Within LDA on rescaled PBEsol geometries, the (553) facet of cobalt [Fm-3m] (unreconstructed, vicinal to (111)) (remark: not checked against measurements) is found to have a surface energy of 3.0 J/m2. As measured, Co (Fm-3m) has a mean surface energy of 1.95 J/m² (solid at melting point). a substrate-free Hf0.5Zr0.5O2 film 8 cation layers thick, cut parallel to the (112) plane of the tetragonal P42/nmc crystal (indexed on a 3.6 × 3.6 × 5.2 Å cell, Hf and Zr in alternate planes, with 2 × (O replaced by 2 F) on each face per 37 Å² cell) was studied in LDA on r2SCAN+rVV10 geometries (remark: not checked against measurements; it may have no barrier to the lower form; only metastable), where its surface energy (mean of both faces, relative to the crystal and free HF and H2O at 0 K) equals -0.5 J/m2, its energy relative to the bulk monoclinic (P21/c) phase and free HF and H2O at 0 K equals -52.5 meV per cation and its magnitude of the difference between its faces' vacuum levels equals 0.01 eV. Within LDA on r2SCAN+rVV10 geometries, a free-standing (001) film of 6 cation layers cut from antipolar orthorhombic (Pbca) ZrO2 (indexed on a 10.1 × 5.3 × 5.1 Å cell, bare) (remark: not checked against measurements; it may have no barrier to the lower form; only metastable) is found to have a surface energy (mean of both faces) of 1.9 J/m2, an energy relative to the bulk monoclinic (P21/c) phase of 558.6 meV per cation and a magnitude of the difference between its faces' vacuum levels of 0.00 eV. a free-standing (0001) film of 6 cation layers cut from hexagonal (P-3m1) La2O3 (indexed on a 3.9 × 3.9 × 6.1 Å cell, 2×2 cell, bare) was studied in one-shot HSE06 on r2SCAN+rVV10 orbitals and geometries (remark: not checked against measurements), where its surface energy (mean of both faces) equals 0.7 J/m2 and its energy relative to the bulk hexagonal (P-3m1) phase equals 200.8 meV per cation. an unsupported 6-cation-layer slab model of the (100) surface of cubic fluorite CeO2 (Fm-3m) (with 3 HF taken up on each face per 29 Å² cell) was studied in r2SCAN on r2SCAN+rVV10 geometries (remark: not checked against measurements), where its surface energy (mean of both faces, relative to the crystal and free HF at 0 K) equals -1.2 J/m2, its energy relative to the bulk cubic (fluorite, Fm-3m) phase and free HF at 0 K equals -375.1 meV per cation and its energy change from the bare film (per HF taken up, negative if favorable) equals -1.775 eV.